First-principles data

[HSE06-D3(BJ)//r2SCAN+rVV10] α-AlF3(01-12) carrying one AlF3 adspecies, ligand transfer F* + AlCl3 → Cl* + AlFCl2, which hands Cl to the added Al atom (originally bonded to 5 F), cell area 1.92 nm² (remark: not checked against measurements): energy of the most stable bound state found, relative to the separated reactants = -2.68 eV, ΔE (most strongly bound state found → separated products) = 2.75 eV
[HSE06-D3(BJ)//r2SCAN+rVV10] fluorine-terminated m-HfO2(-111) with a F surface density of 18.3 nm⁻², ligand transfer F* + AlCl(CH3)2 → CH3* + AlFCl(CH3), which hands CH3 to a top Hf atom (originally bonded to 5 F and 3 O), cell area 1.31 nm² (remark: not checked against measurements; the starting site has a lower form; the surface is metastable, as it has a lower form): energy of the most stable bound state found, relative to the separated reactants = -1.87 eV